[PBEsol] ScZrNO2 [Imma]: median energy of optical transitions = 4.120 eV